Within r²SCAN+rVV10, a freestanding ZrO2 membrane with (011) faces and 8 cation layers, derived from the polar oIII polymorph (Pca2_1) (polar axis: c, biaxial strain: +3%, adsorbates: none, face labels: by as-cut polarization) (remark: not checked against measurements; the film left that phase as it relaxed, and what it became depends on the search; the k-mesh can miss a band edge) is found to have an ionization energy (IE) of the surface toward which the polarization points of 6.31 eV, an IE of the P⁻ face of 6.31 eV, an E_ea (positively polarised face) of 2.05 eV, a χ (P⁻ surface) of 2.05 eV and a calculated energy gap (counting any surface states) of 4.26 eV.

Within HSE06 on r²SCAN+rVV10 geometries, a free-standing (111) film of 4 cation layers cut from polar orthorhombic (Pca21) Hf0.5Zr0.5O2 (polar axis c, Hf and Zr in alternate planes, bare) (remark: this method missed its lab check; the k-mesh can miss a band edge) is found to have an IP (bulk VBM, P⁺ surface) of 7.21 eV and a bulk-based ionization potential (IP) of the negative polar face of 8.82 eV.

a freestanding HfO2 membrane with (100) faces and 6 cation layers, derived from the polar oIII polymorph (Pca2_1) (bulk spontaneous polarization along [001], 1×2 surface supercell, clean faces) was studied in one-shot HSE06 on r²SCAN+rVV10 orbitals and geometries (remark: this method missed its lab check; the k-mesh can miss a band edge), where its E_vac − E_VBM(bulk) averaged over both surfaces equals 8.79 eV.